{"formula": "gallium antimonide", "case": "Be_Ga-Ga_Sb associate", "xc": "r2SCAN meta-GGA", "E_rel (lowest found at r = 5.09 Å, q = -3, zero at the nearest pair) [eV]": -0.52}
{"formula": "monoclinic gallium vanadate", "sg": "C2/m, No. 12", "case": "point defect Co_Ga", "xc": "r2SCAN with HSE06 band edges", "remark": "further charges may be stable", "FWHM at room temperature of the luminescence from electron capture by a centre of charge +1 [eV]": 0.51}
{"formula": "hexagonal Ti₃Zr₃SiAs₂(0001) surface", "sg": "P6̄2m, No. 189", "case": "Zr₃Si termination above Ti₃As₂", "xc": "r2SCAN meta-GGA", "WF [eV]": 3.6}
{"formula": "orthorhombic Cd₃TeS₂", "sg": "Fdd2, No. 43", "case": "point defect S_Te, growth conditions most conducive to defect formation", "xc": "r2SCAN+rVV10 with HSE06 band edges", "formation energy (charge 0, Fermi level at VBM) [eV]": -0.04}
{"formula": "tetragonal Al₂Ru(101) surface", "sg": "I4/mmm, No. 139", "case": "Al termination above Ru", "xc": "r2SCAN meta-GGA", "γ_surf [J/m²]": 2.5}
{"formula": "Cd2OS", "sg": "Cm", "case": "(30-1) surface, ending in Cd over CdO2S2, from the bulk band edges", "xc": "HSE06 hybrid DFT", "ionization potential (IP) [eV]": 6.3}
{"formula": "tetragonal BeMgSi₂P₄(101) surface", "sg": "I4̄, No. 82", "case": "a half layer of Mg termination above P and Be", "xc": "r2SCAN meta-GGA", "WF [eV]": 4.5}
{"formula": "tetragonal Sr₄SbAsO", "sg": "I4mm, No. 107", "case": "point defect Sb_As, growth conditions most conducive to defect formation", "xc": "r2SCAN+rVV10 with HSE06 band edges", "ΔH_f (E_F = E_VBM + E_g/2) [eV]": 0.09}
{"formula": "monoclinic HfO2", "sg": "P21/c", "case": "Lu on Hf's site next to Sr on Hf's site", "xc": "PBE0", "remark": "the host may rearrange around Lu_Hf–Sr_Hf(+2); the host may rearrange around Sr_Hf(+2)", "association energy for Lu_Hf× + Sr_Hf•• → (Lu_Hf-Sr_Hf)•• (energy cost of separating the pair) [eV]": 0.26}
{"formula": "β-magnesium orthosilicate", "case": "point defect V_Si", "xc": "r2SCAN with HSE06 band edges", "remark": "further charges may be stable", "FWHM at room temperature of the luminescence from electron capture by a centre of charge -3 [eV]": 0.78}
{"formula": "monoclinic BiTeS(101̄) surface", "sg": "C2/m, No. 12", "case": "a half layer of S termination above Bi", "xc": "r2SCAN+rVV10", "WF [eV]": 5.3}
{"formula": "Sc0.25Mg0.75B2", "sg": "P6/mmm", "case": "random alloy", "xc": "r2SCAN meta-GGA", "E_f [eV per atom]": -0.4}
{"formula": "15R-zinc sulphide", "sg": "R3m, No. 160", "case": "point defect V_Zn, Wyckoff site 3a, x = 0, y = 0, z = 0", "xc": "HSE06 hybrid DFT", "(+2/0) defect level above the top of the valence band [eV]": 0.60, "(+2/0) defect level below the bottom of the conduction band [eV]": 2.82, "(0/-1) defect level above the top of the valence band [eV]": 1.02, "(0/-1) defect level below the bottom of the conduction band [eV]": 2.40, "(-1/-2) defect level above the top of the valence band [eV]": 1.06, "(-1/-2) defect level below the bottom of the conduction band [eV]": 2.36}
{"formula": "rhombohedral lithium hexafluoroniobate(21̄1̄6) surface", "sg": "R3̄, No. 148", "case": "a half layer of F termination above F, 2 F, LiNb, a half layer of F and F", "xc": "r2SCAN meta-GGA", "occupied surface-state energy referenced to the valence band top [eV]": 0.37, "tensile surface stress τ averaged over in-plane directions [N/m]": 0.1}
{"formula": "orthorhombic scandium tantalate", "sg": "Pnc2, No. 30", "case": "point defect Mg_Sc", "xc": "r2SCAN with HSE06 band edges", "remark": "further charges may be stable", "(+1/0) defect level above the top of the valence band [eV]": 0.78, "(+1/0) defect level below the bottom of the conduction band [eV]": 4.46, "(0/-1) defect level above the top of the valence band [eV]": 0.97, "(0/-1) defect level below the bottom of the conduction band [eV]": 4.27}
{"formula": "monoclinic Ga₃LaCaS₇", "sg": "P2₁, No. 4", "case": "point defect Mg_Ga, Wyckoff site 2a, x = 0.51, y = 0.15, z = 0.76", "xc": "r2SCAN with HSE06 band edges", "(0/-1) defect level above the top of the valence band [eV]": 0.87, "(0/-1) defect level below the bottom of the conduction band [eV]": 2.46}
{"formula": "SrGaTeO5", "sg": "C2/c", "case": "(001) surface, ending in O over SrGaO", "xc": "r2SCAN meta-GGA", "WF [eV]": 4.0}
{"formula": "MnFe2Ge2", "sg": "Pmma", "case": "(100) surface, ending in half a plane of MnFe over FeGe2", "xc": "r2SCAN meta-GGA", "surface relaxation Δz of the outer Mn atoms (relative to the slab center, outward positive) [angstrom]": -0.02, "surface relaxation Δz of the outer Fe atoms (relative to the slab center, outward positive) [angstrom]": -0.27}
{"formula": "4H-silicon carbide", "sg": "P6₃mc, No. 186", "case": "point defect Re_C, lattice site 2a (0 0 0.19), growth environment most favourable for its incorporation", "xc": "r2SCAN with HSE06 band edges", "remark": "further charges may be stable", "ΔH_f (E_F = E_VBM + E_g/2) [eV]": 8.13}
{"formula": "Mn₀.₂₅Fe₀.₇₅Pd", "sg": "P4/mmm, No. 123", "case": "configurationally random alloy", "xc": "r2SCAN meta-GGA", "atomic volume [Å³/atom]": 14}
{"formula": "orthorhombic Ni₂BaSi₂(111) surface", "sg": "Cmcm, No. 63", "case": "Si termination above Ni", "xc": "r2SCAN meta-GGA", "tensile surface stress τ averaged over in-plane directions [N/m]": 0.0}
{"formula": "orthorhombic InBiBa₂Se₅", "sg": "Cmc2₁, No. 36", "case": "point defect V_Se, lattice site 4a (0 0.5 0.91), growth environment most favourable for its incorporation", "xc": "r2SCAN+rVV10 with HSE06 band edges", "remark": "further charges may be stable", "ΔH_f (E_F = E_VBM + E_g/2) [eV]": 1.31}
{"formula": "Hf3ZrBN3", "sg": "Pm-3m", "case": "(210) surface, ending in HfN (out of Hf2BN) over HfZrN2 and, on the other side, ending in HfB (out of Hf2BN) over HfZrN2", "xc": "r2SCAN meta-GGA", "avg. surface energy γ_s [J/m²]": 2.59, "mean tensile surface stress τ (in-plane average) [N/m]": 1.7}
{"formula": "triclinic Pr₃Rb₃P₄S₁₆", "sg": "P1̄, No. 2", "case": "point defect V_Rb, Wyckoff 2i, at 0.11 0.19 0.25 in direct coordinates", "xc": "r2SCAN+rVV10 with HSE06 band edges", "remark": "further charges may be stable", "zero-phonon line for electron capture in charge state 0 [eV]": 2.43, "relaxation energy E_rel (electron capture, initial charge 0) [eV]": 0.70, "mean energy of the phonons coupled to electron capture by a center of charge 0 [meV]": 37, "lower limit of the Huang-Rhys parameter for electron capture at q = 0": 18.8, "classical electron capture barrier for charge state 0 [eV]": 1.08, "emission peak energy for radiative electron capture in charge state 0 [eV]": 1.73}
{"formula": "Y2SiO4(CO3)", "sg": "P-1", "case": "(100) surface, ending in O over 2 O", "xc": "r2SCAN meta-GGA", "surface relaxation Δz of the outer O atoms (relative to the slab center, outward positive) [angstrom]": -0.21}
{"formula": "orthorhombic MnYSe₃(001) surface", "sg": "Pnma, No. 62", "case": "Se termination above Y", "xc": "r2SCAN meta-GGA", "WF [eV]": 5.5}
{"formula": "PdSeO3", "sg": "C2/m", "case": "C on O's site, site 4i at 0.11 0 0.87, in equilibrium with the phases into which the crystal would decompose", "xc": "r2SCAN+rVV10 with HSE06 band edges", "ΔH_f (E_F = E_VBM + E_g/2) [eV]": 4.61}
{"formula": "Y3As2Te", "sg": "P-3m1", "case": "(10-10) surface, ending in Y (out of YAs) over As (out of YAs) and YTe", "xc": "r2SCAN+rVV10", "γ_surf [J/m²]": 1.4}
{"formula": "rhombohedral Al₂BaSb₂O₇", "sg": "R32, No. 155", "case": "point defect Hᵢ", "xc": "r2SCAN with HSE06 band edges", "remark": "further charges may be stable", "zero-phonon line (ZPL) for hole capture at q = -1 [eV]": 3.05, "reorganization energy for hole capture by the q = -1 defect [eV]": 1.50, "luminescence peak if a centre of charge -1 captures a hole radiatively [eV]": 1.55, "free-to-bound emission linewidth at room temperature (hole capture in charge state -1) [eV]": 0.70}
{"formula": "orthorhombic lanthanum borate(101) surface", "sg": "Pnma, No. 62", "case": "2 O termination above La", "xc": "r2SCAN meta-GGA", "occupied surface-state energy referenced to the valence band top [eV]": 0.20, "surface LUMO depth below the bulk conduction band minimum [eV]": 0.38, "tensile surface stress τ averaged over in-plane directions [N/m]": 0.3}
{"formula": "monoclinic In₂Ba₃P₄(110) surface", "sg": "C2/c, No. 15", "case": "InP termination above Ba", "xc": "r2SCAN+rVV10", "tensile surface stress τ averaged over in-plane directions [N/m]": 0.8}
{"formula": "tetragonal Al₈Cu₄Y(110) surface", "sg": "I4/mmm, No. 139", "case": "2 Al termination above 2 Al and 2 Cu", "xc": "r2SCAN meta-GGA", "WF [eV]": 4.4}